Calculated properties

Mg-doped tetragonal (P42/nmc) Hf0.5Zr0.5O2 with Mg on 6.25% of cation sites and compensating vacancies on 3.12% of O sites, -2% biaxial strain relative to the polar phase's (111) plane, lowest-energy orientation for this phase, one Hf15Zr15Mg2O62 SQS cell by r²SCAN+rVV10 (remark: the tetragonal cell is distorted, and is tetragonal only on average) → effective coordination number of O 3.4, mean bond length of O 2.135 Å
polar orthorhombic (Pca21) Hf0.5Zr0.5O2 with Ba on 6.25% of the cation sites and compensating vacancies on 3.12% of the O sites, +2% biaxial strain relative to the polar phase's (001) plane, lowest-energy orientation for this phase, one Hf15Zr15Ba2O62 SQS cell by r²SCAN+rVV10 → effective coordination number of O 3.2, mean bond length of O 2.137 Å
antipolar orthorhombic (Pbca) ZrO2 with Ca on 6.25% of the cation sites and Ta on 12.5% of the cation sites, stress-free, one quasi-random Zr26Ta4Ca2O64 cell by r²SCAN+rVV10 → effective coordination number of O 3.3, mean bond length of O 2.132 Å
La-substituted Pbca Hf0.5Zr0.5O2 (antipolar orthorhombic), La/(all cations) = 12.5%, compensating O vacancy site fraction = 3.12%, 0% biaxial strain relative to the polar phase's (001) plane, lowest-energy orientation for this phase, one Hf14Zr14La4O62 SQS cell by r²SCAN+rVV10 → effective coordination number of O 3.2, mean bond length of O 2.149 Å
antipolar orthorhombic ZrO2 (space group Pbca) in which aluminum and silicon substitute for 6.25% and 3.12% of the cations, respectively, and 1.56% of the oxygen sites are left empty to compensate, unstressed, disorder represented by a single Zr29Al2SiO63 quasirandom cell by r²SCAN+rVV10 → effective coordination number of O 3.2, mean bond length of O 2.096 Å
monoclinic P21/c HfO2 co-doped with Ba (3.12%) and Mo (3.12%) on the cation sublattice, unstressed, disorder represented by a single Hf30BaMoO64 quasirandom cell by r²SCAN+rVV10 → effective coordination number of O 3.3, mean bond length of O 2.121 Å
P21/c monoclinic phase of Hf0.5Zr0.5O2 with Li dopants at 6.25% of cation sites and charge-neutralizing O vacancies at 4.69% of sites, unstressed, disorder represented by a single Hf15Zr15Li2O61 quasirandom cell by r²SCAN+rVV10 → effective coordination number of O 3.4, mean bond length of O 2.121 Å
monoclinic P21/c HfO2 co-doped with Si (3.12%) and Ce (3.12%) on the cation sublattice, unstressed, disorder represented by a single Hf30SiCeO64 quasirandom cell by r²SCAN+rVV10 → effective coordination number of O 3.3, mean bond length of O 2.107 Å
wurtzite ZnO with Na on 8.33% of the cation sites and B on 8.33% of the cation sites, stress-free, one quasi-random Zn40Na4B4O48 cell by r²SCAN+rVV10 → effective coordination number of O 3.1, mean bond length of O 1.816 Å
Al/F co-doped Hf0.5Zr0.5O2 (antipolar o-phase, Pbca, 6.25% Al on cation sites, 3.12% F on anion sites), unstressed, disorder represented by a single Hf15Zr15Al2O62F2 quasirandom cell by r²SCAN+rVV10 → effective coordination number of O 3.4, mean bond length of O 2.124 Å, effective coordination number of F 1.7, mean bond length of F 1.985 Å
ZB Zn0.67Mg0.33O:Li (Li on 8.33% of cation sites, compensating V_O on 4.17% of O sites), unstressed, disorder represented by a single Zn28Mg16Li4O46 quasirandom cell by r²SCAN+rVV10 → effective coordination number of O 4.0, mean bond length of O 1.955 Å
layered hexagonal (held flat) AlN with C on 2.08% of the anion sites and O on 2.08% of the anion sites, relaxed lattice, Al48CN46O simulation cell by r²SCAN+rVV10 → effective coordination number of O 4.3, mean bond length of O 1.990 Å